Computed values

* Cl on O's site in amorphous InGaZnO4: HISS (remark: a learned potential made the glass; not checked against measurements; some of its traps are shallow in r2SCAN, and may ionise in a larger cell) standard deviation among sites of the thermodynamic charge transition level (+1/-1) 0.43 eV
* O vacancy with two H inside, in amorphous InGaO (cation ratio In:Ga = 1:2): HISS (remark: a learned potential made the glass; not checked against measurements) standard deviation among sites of the thermodynamic charge transition level (+2/0) 0.28 eV, standard deviation among sites of the charge-state transition level (+2/0), after any energetically downhill hop in either charge state 0.25 eV
* O vacancy with one H inside, in amorphous InGaO (cation ratio In:Ga = 2:1): r2SCAN (remark: a learned potential made the glass; not checked against measurements; the RPA puts such levels lower in energy; leaves out sites that trap nothing; some of its traps are shallow in r2SCAN, and may ionise in a larger cell) standard deviation among sites of the thermodynamic charge transition level (+1/-1) 0.23 eV, standard deviation among sites of the charge-state transition level (+1/-1), after any energetically downhill hop in either charge state 0.22 eV
* H at an interstitial site in amorphous In-Ga-Zn oxide (In:Ga:Zn = 1:4:1 at. ratio): HISS (remark: a learned potential made the glass; not checked against measurements) standard deviation over sites of the (+1/-1) transition level (only hydride configurations counted for charge -1) 0.30 eV
* fluorine substituting for oxygen in amorphous indium gallium zinc oxide (In:Ga:Zn = 3:1:1): HSE06 (relaxed in HSE06) (remark: a learned potential made the glass; not checked against measurements; some sites trap no further electrons; some of its traps are shallow in r2SCAN, and may ionise in a larger cell) standard deviation among sites of the thermodynamic charge transition level (+1/-1) 0.30 eV
* F on O's site in amorphous In-Ga-Zn oxide (In:Ga:Zn = 3:2:1): HISS (remark: a learned potential made the glass; not checked against measurements; some of its traps are shallow in r2SCAN, and may ionise in a larger cell) standard deviation among sites of the thermodynamic charge transition level (+1/-1) 0.30 eV
* H interstitial in amorphous In-Zn-O (In:Zn = 1:1): HSE06 (relaxed in HSE06) (remark: a learned potential made the glass; not checked against measurements; the RPA puts such levels lower in energy; some of its traps are shallow in r2SCAN, and may ionise in a larger cell) standard deviation among sites of the thermodynamic charge transition level (+1/-1) 0.25 eV, standard deviation among sites of the charge-state transition level (+1/-1), after any energetically downhill hop in either charge state 0.25 eV, standard deviation over sites of the (+1/-1) transition level (only hydride configurations counted for charge -1) 0.21 eV
* O vacancy with two H inside, in amorphous InGaO (cation ratio In:Ga = 1:5): HSE06 (remark: a learned potential made the glass; not checked against measurements; the RPA puts such levels lower in energy) standard deviation among sites of the thermodynamic charge transition level (+2/0) 0.25 eV, standard deviation among sites of the charge-state transition level (+2/0), after any energetically downhill hop in either charge state 0.27 eV
* two H trapped at one O vacancy in amorphous In–Ga–Zn–O with an In:Ga:Zn cation ratio of 1:2:1: HSE06 (remark: a learned potential made the glass; not checked against measurements; the RPA puts such levels lower in energy) standard deviation among sites of the thermodynamic charge transition level (+2/0) 0.18 eV, standard deviation among sites of the charge-state transition level (+2/0), after any energetically downhill hop in either charge state 0.22 eV
* F dopant at the O site of amorphous In-Ga-O with cation ratio In:Ga = 1:1: HSE06 (relaxed in HSE06) (remark: a learned potential made the glass; not checked against measurements; some sites trap no further electrons; some of its traps are shallow in r2SCAN, and may ionise in a larger cell) standard deviation among sites of the thermodynamic charge transition level (+1/-1) 0.31 eV
* O vacancy with one H inside, in amorphous GaZnO (cation ratio Ga:Zn = 1:5): DD-PBE0 (remark: a learned potential made the glass; not checked against measurements; some of its traps are shallow in r2SCAN, and may ionise in a larger cell) standard deviation among sites of the thermodynamic charge transition level (+1/-1) 0.21 eV, standard deviation among sites of the charge-state transition level (+1/-1), after any energetically downhill hop in either charge state 0.21 eV
* nitrogen substituting for oxygen in amorphous indium gallium zinc oxide (In:Ga:Zn = 1:1:2): DD-PBE0 (remark: a learned potential made the glass; not checked against measurements, and a related check on crystals missed) standard deviation among sites of the thermodynamic charge transition level (+1/-1) 0.34 eV, intersite standard deviation of the height of the (+1/-1) level above the top of the valence band 0.33 eV
* O at an interstitial site in amorphous In-Ga-Zn oxide (In:Ga:Zn = 1:1:4 at. ratio): HSE06 (relaxed in HSE06) (remark: a learned potential made the glass; not checked against measurements, and a related check on crystals missed) standard deviation among sites of the thermodynamic charge transition level (0/-2) 0.26 eV, standard deviation among sites of the thermodynamic charge transition level (0/-1) 0.35 eV, intersite standard deviation of the height of the (0/-2) level above the top of the valence band 0.25 eV, intersite standard deviation of the height of the (0/-1) level above the top of the valence band 0.34 eV, standard deviation among sites of the thermodynamic charge transition level (-1/-2) 0.27 eV, intersite standard deviation of the height of the (-1/-2) level above the top of the valence band 0.28 eV
* an O vacancy in amorphous In-Ga-Zn oxide (In:Ga:Zn = 10:1:1): DD-PBE0 (remark: a learned potential made the glass; not checked against measurements; leaves out sites that trap nothing; some of its traps are shallow in r2SCAN, and may ionise in a larger cell) standard deviation among sites of the thermodynamic charge transition level (+2/0) 0.42 eV, standard deviation among sites of the charge-state transition level (+2/0), after any energetically downhill hop in either charge state 0.32 eV, standard deviation across sites of the ε(+2/0) level, with the +2 and 0 states at the same site 0.34 eV
* F dopant at the O site of amorphous In-Zn-O with cation ratio In:Zn = 2:1: DD-PBE0 (remark: a learned potential made the glass; not checked against measurements; only 8 of 16 sites gave a value; some sites trap no further electrons; some of its traps are shallow in r2SCAN, and may ionise in a larger cell) standard deviation among sites of the thermodynamic charge transition level (+1/-1) 0.32 eV
* nitrogen substituting for oxygen in amorphous indium gallium zinc oxide (In:Ga:Zn = 3:1:2): HISS (remark: a learned potential made the glass; not checked against measurements, and a related check on crystals missed; a single hole may be bound too weakly) standard deviation among sites of the thermodynamic charge transition level (+1/0) 0.60 eV, standard deviation among sites of the thermodynamic charge transition level (0/-1) 0.62 eV, intersite standard deviation of the height of the (+1/0) level above the top of the valence band 0.59 eV, intersite standard deviation of the height of the (0/-1) level above the top of the valence band 0.65 eV
* O vacancy with one H inside, in amorphous GaZnO (cation ratio Ga:Zn = 1:1): HSE06 (remark: a learned potential made the glass; not checked against measurements; the RPA puts such levels lower in energy; some of its traps are shallow in r2SCAN, and may ionise in a larger cell) standard deviation among sites of the thermodynamic charge transition level (+1/-1) 0.27 eV, standard deviation among sites of the charge-state transition level (+1/-1), after any energetically downhill hop in either charge state 0.27 eV
* interstitial O in non-crystalline In₂O₃: HSE06 (relaxed in HSE06) (remark: a learned potential made the glass; not checked against measurements, and a related check on crystals missed) standard deviation among sites of the thermodynamic charge transition level (0/-2) 0.28 eV, standard deviation among sites of the thermodynamic charge transition level (0/-1) 0.38 eV, standard deviation among sites of the thermodynamic charge transition level (-1/-2) 0.22 eV, intersite standard deviation of the height of the (0/-2) level above the top of the valence band 0.32 eV, intersite standard deviation of the height of the (0/-1) level above the top of the valence band 0.41 eV, intersite standard deviation of the height of the (-1/-2) level above the top of the valence band 0.26 eV
* O vacancy with two H inside, in amorphous InZnO (cation ratio In:Zn = 1:5): HISS (remark: a learned potential made the glass; not checked against measurements) standard deviation among sites of the thermodynamic charge transition level (+2/0) 0.16 eV, standard deviation among sites of the charge-state transition level (+2/0), after any energetically downhill hop in either charge state 0.18 eV
* interstitial O in amorphous In-Ga-Zn oxide (In:Ga:Zn = 2:3:1): HSE06 (remark: a learned potential made the glass; not checked against measurements, and a related check on crystals missed) standard deviation among sites of the thermodynamic charge transition level (0/-2) 0.24 eV, intersite standard deviation of the height of the (0/-2) level above the top of the valence band 0.25 eV
* O at an interstitial site in amorphous In-Ga-Zn oxide (In:Ga:Zn = 2:1:1 at. ratio): HSE06 (remark: a learned potential made the glass; not checked against measurements, and a related check on crystals missed) standard deviation among sites of the thermodynamic charge transition level (0/-2) 0.21 eV, intersite standard deviation of the height of the (0/-2) level above the top of the valence band 0.20 eV
* Cl dopant at the O site of amorphous In-Zn-O with cation ratio In:Zn = 1:2: HSE06 (relaxed in HSE06) (remark: a learned potential made the glass; not checked against measurements; some of its traps are shallow in r2SCAN, and may ionise in a larger cell) standard deviation among sites of the thermodynamic charge transition level (+1/-1) 0.48 eV
* interstitial O in amorphous In-Ga-Zn oxide (In:Ga:Zn = 5:1:6): HSE06 (relaxed in HSE06) (remark: a learned potential made the glass; not checked against measurements, and a related check on crystals missed) standard deviation among sites of the thermodynamic charge transition level (0/-2) 0.17 eV, standard deviation among sites of the thermodynamic charge transition level (0/-1) 0.30 eV, standard deviation among sites of the thermodynamic charge transition level (-1/-2) 0.22 eV, intersite standard deviation of the height of the (0/-2) level above the top of the valence band 0.17 eV, intersite standard deviation of the height of the (0/-1) level above the top of the valence band 0.30 eV, intersite standard deviation of the height of the (-1/-2) level above the top of the valence band 0.21 eV
* H at an interstitial site in amorphous In-Ga-Zn oxide (In:Ga:Zn = 2:1:3 at. ratio): HSE06 (remark: a learned potential made the glass; not checked against measurements; the RPA puts such levels lower in energy) standard deviation over sites of the (+1/-1) transition level (only hydride configurations counted for charge -1) 0.17 eV